Computed values

Q: What does DFT-PBEsol give for Na2InGaH4 (space group Amm2) (+2.4% uniaxial strain along [001])?
A: The energy relative to the unstrained structure is 1.010 meV per atom and the uniaxial stress σ (positive in tension) is 0.849 GPa.